Simulation summary

With DFT-PBEsol, we obtain for tetragonal Al2CoRu [P4/mmm] (+2% axial strain in the [110] direction) an average transverse strain of -0.580 %.

With DFT-PBEsol, we obtain for rhombohedral Sc2O3 [R3m] (+2.4% axial strain in the [11-20] direction) an average transverse strain of -0.957 %.

With DFT-PBEsol, we obtain for tetragonal SnCd4SiO8 [I-4] (+0.75% axial strain in the [001] direction) an average transverse strain of -0.294 %.

With DFT (LDA), we obtain for CoAg [P-6m2] (-3.6% uniaxial strain along [11-20]) an average transverse strain of 1.247 %.

Calculations on tetragonal AgZrGe [I4/mmm] (+1% axial strain in the [110] direction) with DFT-PBEsol yield an average transverse strain of -0.175 %.

Calculations on trigonal GeSi7C8 [P3m1] (+1.5% axial strain in the [0001] direction) with DFT-PBE yield an average transverse strain of -0.121 %.

With DFT-PBEsol, we obtain for rhombohedral Cd2SeTe [R-3m] (+2.4% axial strain in the [0001] direction) an average transverse strain of -0.805 %.

With DFT-r2SCAN, we obtain for Ba2TiVO6 [P4/mmm] (+3% uniaxial strain along [001]) an average transverse strain of -0.811 %.

Calculations on rhombohedral Sn4P3 [R-3m] (+1.5% axial strain in the [11-20] direction) with DFT-PBE yield an average transverse strain of -0.422 %.

Calculations on tetragonal PbZnO2 [P4mm] (+0.8% axial strain in the [110] direction) with rev-vdW-DF2 yield an average transverse strain of -0.367 %.

With DFT-r2SCAN, we obtain for tetragonal W3Ta3N4 [P4mm] (-0.5% axial strain in the [110] direction) an average transverse strain of 0.120 %.

With DFT-r2SCAN, we obtain for HfTiB4 [P6/mmm] (+3.6% uniaxial strain along [0001]) an average transverse strain of -0.541 %.

With PBE+D3(BJ), we obtain for 1T-SnSe2 [P-3m1] (+0.5% axial strain in the [11-20] direction) an average transverse strain of -0.168 %.

Calculations on tetragonal MoWGe2Si2 [P4mm] (+1% axial strain in the [110] direction) with DFT-PBE yield an average transverse strain of -0.142 %.